DFT results

Hf6FeNi [I4/mmm] by PET-OMat-S (machine-learned potential) → volume 19 Å³/atom
orthorhombic Ca2Cu3Zn [Fmmm, #69], neutral Zn-on-Cu antisite (site 1 of 2), pure-element reservoirs, 36-atom supercell by DFT-r2SCAN → defect formation energy -0.3 eV
Y2TaPt4Ge3 [C222], Bi substituting for Ge (5-fold site), 1 in 9 by DFT-PBEsol → density of states within about 0.4 eV of the Fermi level 0.541 states/eV per atom
tetragonal Zr4MoIn3 [P4/mmm, #123], Ta substitutional on Zr (13-fold site), 1-in-16 replacement by OFR2 (remark: doubtful: it includes the strain energy of another functional's geometry) → substitution energy 0.4 eV
Zr6IrCu5 [Cmmm], (010) surface, 6.8 Å film by r²SCAN+SOC → density of states within about 0.2 eV of the Fermi level 1.196 states/eV per atom
monoclinic In4GaAl2As7 [Cm, #8], neutral As vacancy (site 4 of 7), 42-atom supercell by DFT-r2SCAN (remark: doubtful) → net spin moment of the cell 0.249 μB, largest spin moment on one atom 0.032 μB
Au2Zn3 [P-3m1] by DFT-PBEsol → energy of formation -0.2 eV/atom
(0 0 1) monoclinic Pd6Au5Ag surface [P2/m, #10], 20.6 Å thin film by DFT-PBEsol → density of states within about 0.2 eV of the Fermi level 0.719 states/eV per atom
tetragonal Ti8Mn2CoRh5 [I4/mmm, #139] by PET-OMat-S (machine-learned potential) → shear modulus (Hill average) 48.42 GPa, Young's modulus (Hill average) 133.1 GPa, highest zone-centre vibration of the computed cell 335.2 cm⁻¹, energy of mixing from Ti4MnRh3 and Ti4MnCo3 in the P4/mmm structure -0.372 meV/atom, Poisson's ratio (Hill average) 0.374, longitudinal speed of sound in a polycrystal 5.579 km/s
(1 0 0) tetragonal TaNb2Mo5 surface [I4/mmm, #139], 6.7 Å thin film by DFT (LDA) (remark: doubtful: it includes the strain energy of another functional's geometry) → surface energy 3.3 J/m2
HfCoSi [P4/nmm], (100) surface, 9.2 Å film by DFT-r2SCAN → density of states within about 0.2 eV of the Fermi level 0.634 states/eV per atom
rhombohedral CdZnSSe [R3m, #160], neutral Zn vacancy (site 2 of 4), 48-atom supercell by DFT-r2SCAN (remark: doubtful: the moment doesn't fit the electron count, so bands are partly filled on this k-mesh) → net spin moment of the cell 1.538 μB, largest spin moment on one atom 0.320 μB
orthorhombic CoFeNiO4 [Imma, #74], Zn substitutional on Ni, 1-in-4 replacement by DFT-PBEsol (remark: doubtful) → density of states within about 0.4 eV of the Fermi level 0.379 states/eV per atom, spin polarisation near the Fermi level -35.58 %, net spin moment of the cell 14 μB, largest spin moment on one atom 3.339 μB
cubic Fe11Si5 [Pm-3m, #221], Ag substitutional on Si (site 1 of 3), 1-in-10 replacement by DFT-PBEsol (remark: doubtful) → net spin moment of the cell 28.14 μB
(1 1 0) tetragonal Ta4Rh surface [I4/m, #87], 15.1 Å thin film by DFT (LDA) → computed band gap 0.0 eV
(0001) trigonal Pt2Au surface [P-3m1, #164], 7.0 Å thin film by DFT-r2SCAN → computed band gap 0.0 eV